Crystal, Space group, Functional, Result
Ti3Rh4Au, "R-3m, No. 166", DFT-r2SCAN, bulk modulus B0 209 GPa
Cs2IrO2F4, "C2/m, No. 12", DFT-HSE06, max. abs. magnetic moment per Ir atom (within atomic spheres) 0.31 μ_B; max. abs. magnetic moment per O atom (within atomic spheres) 0.22 μ_B
Ag2ZrF7, C2/c, DFT-r2SCAN, mh* (2° from a) 4.3 m₀; hole mass along the b-axis 8.0 m₀; effective mass of holes at 2° to the ab-plane normal 23 m₀
Ca2Zn2Al, "Immm, No. 71", DFT-r2SCAN, ε′(633 nm) -15; dielectric loss factor ε″ at 633 nm wavelength 17
MgPtAsO6, "P-31c, No. 163", DFT-r2SCAN, unsigned quadrupole coupling constant (QCC) of As 24.1 MHz; highest ν_NQR(As) 12.1 MHz; electric field gradient Vzz at O -11.3 ×10²¹ V/m²; ηQ(O) 0.58; unsigned quadrupole coupling constant (QCC) of O 6.98 MHz; highest ν_NQR(O) 1.98 MHz
Co2NiPt3, Cmmm, DFT-r2SCAN, Drude plasma frequency 5.89 eV; r.m.s. Fermi speed 4.95 ×10⁵ m/s; ρ0λ product 9.43 ×10⁻¹⁶ Ω m²; plasma frequency along the direction where it is lowest 5.44 eV; plasma frequency along the direction where it is highest 6.11 eV; product of resistivity and electron mean free path along the most favourable axis 8.66 ×10⁻¹⁶ Ω m²
RhPd3Zn4, Pmmm, DFT-r2SCAN, Drude plasma frequency 5.36 eV; r.m.s. Fermi speed 9.23 ×10⁵ m/s; ρ0λ product 16.9 ×10⁻¹⁶ Ω m²; plasma frequency along the direction where it is lowest 5.16 eV; plasma frequency along the direction where it is highest 5.71 eV; product of resistivity and electron mean free path along the most favourable axis 14.1 ×10⁻¹⁶ Ω m²
YMgPtAg, "F-43m, No. 216", DFT-r2SCAN, nearest-neighbour bond length d(Mg–Pt) 2.95 angstrom; nearest-neighbour bond length d(Y–Ag) 2.95 angstrom; nearest-neighbour bond length d(Y–Pt) 2.95 angstrom
Ta4Co3, "P6/mmm, No. 191", DFT-r2SCAN, average QTAIM atomic volume of Ta 15.6 Å3; average QTAIM atomic volume of Co 13.3 Å3
Cu6Au8Ga, "R-3, No. 148", DFT-r2SCAN, ΔEf 0.01 eV/atom
Ba3Zr2MoO9, "C2/m, No. 12", r2SCAN+U, bulk modulus B0 166 GPa
La2MgAg4Sn3, P-4m2, DFT-r2SCAN, average imaginary part of the interband relative permittivity (800–2500 nm) 30
Sc2RuZn, "P4/mmm, No. 123", DFT-r2SCAN, Im ε_inter at ħω = 3 eV 12; Im ε_inter at ħω = 5 eV 11
HfZr2, "Cmcm, No. 63", DFT-r2SCAN, intensity reflection coefficient at 450 nm 60 %; intensity reflection coefficient at 550 nm 63 %; intensity reflection coefficient at 633 nm 60 %; intensity reflection coefficient at 650 nm 60 %
Hf2TaRu5Si2, P4/mbm, DFT-r2SCAN, Im ε_inter at ħω = 0.5 eV 16; Im ε_inter at ħω = 0.75 eV 9.0; Im ε_inter at ħω = 1 eV 8.1; Im ε_inter at ħω = 1.25 eV 11; Im ε_inter at ħω = 1.5 eV 13; Im ε_inter at ħω = 2 eV 24
AgTe5, "Cm, No. 8", r2SCAN+rVV10, lightness (L*) 77; CIELAB a* -1; colour coordinate b* -3; CIELAB chroma C* 3
La4Rh12B3As, "Im-3m, No. 229", DFT-r2SCAN, "ħω_p (intraband, unscreened) 3.03 eV; lowest plasmon excitation energy 12.50 eV; solar absorptance αs (opaque) 49 %; light transmittance τv of a 10 nm layer 22 %; average imaginary part of the interband relative permittivity (800–2500 nm) 17"
HfZr5Ga3, "P6_3/mcm, No. 193", DFT-r2SCAN, computed Eg (with SOC) 0.00 eV
Ti3SnB, "Pm-3m, No. 221", DFT-r2SCAN, DOS(EF) 0.64 per eV per atom
C14H14ClN, "P-1, No. 2", r2SCAN+rVV10, ΔEf -0.07 eV/atom
Ti6RuBi2, "P-62m, No. 189", DFT-r2SCAN, nearest-neighbour bond length d(Ti–Ru) 2.51 angstrom; nearest-neighbour bond length d(Ti–Bi) 2.90 angstrom
TlCeMgS3, "Pnma, No. 62", r2SCAN+rVV10, electric field gradient Vzz at Tl -6.51 ×10²¹ V/m²; ηQ(Tl) 0.16; electric field gradient Vzz at Mg 1.41 ×10²¹ V/m²; ηQ(Mg) 0.40; unsigned quadrupole coupling constant (QCC) of Mg 6.77 MHz; highest ν_NQR(Mg) 1.97 MHz
Zr4AlN2, "Cmcm, No. 63", DFT-r2SCAN, lightness (L*) 75; CIELAB a* 0.00; colour coordinate b* 1; CIELAB chroma C* 1
CaMo2O4, "Pnma, No. 62", r2SCAN+U, mean atomic volume 11.9 Å³ per atom
RaCoO2Cl, "Cmcm, No. 63", r2SCAN+U, conduction-band effective mass 2.00 m₀
β-CrAsO4, -, r2SCAN+U, band gap pressure coefficient 37.3 meV/GPa; computed hydrostatic deformation potential of the gap (dE_g/dlnV) -3.89 eV; computed direct-gap volume deformation potential aV -4.12 eV; fractional change in magnetic moment per fractional change in volume 0.11; bulk modulus 104 GPa
Zr3Pd7Si4, "C2/m, No. 12", DFT-r2SCAN, Im ε_inter at ħω = 0.5 eV 63; Im ε_inter at ħω = 0.75 eV 53; Im ε_inter at ħω = 1 eV 40; Im ε_inter at ħω = 1.25 eV 29; Im ε_inter at ħω = 1.5 eV 25; Im ε_inter at ħω = 2 eV 21
Ac2CdZrO6, "P2_1/c, No. 14", DFT-r2SCAN, average net Bader charge per Cd atom 1.28 e; average net Bader charge per Ac atom 2.27 e; average net Bader charge per Zr atom 2.60 e; average net Bader charge per O atom -1.40 e
Ir3Zn, Imm2, DFT-r2SCAN, Ir 5d orbital occupancy per atom 8.0; occupied Ir 5d band centre relative to EF -3.55 eV; Zn 3d orbital occupancy per atom 10; occupied Zn 3d band centre relative to EF -7.47 eV
Ba3CuRu2O9, "C2/m, No. 12", r2SCAN+U, mean atomic volume 13.1 Å³ per atom
YHf2In4, "I4/mmm, No. 139", DFT-r2SCAN, intensity reflection coefficient at 450 nm 51 %; intensity reflection coefficient at 550 nm 51 %; intensity reflection coefficient at 633 nm 46 %; intensity reflection coefficient at 650 nm 46 %
Cs2Ag2SrBr6, C2/m, r2SCAN+rVV10, convex hull distance ΔE_hull 65 meV per atom; cohesive energy of the solid 3.22 eV/atom; crystal density 4.30 g/cm^3